First-principles data

Ce2CdSnO6 (space group R3) was studied in DFT (PBE), where its mean atomic volume equals 16.0 Å³ per atom.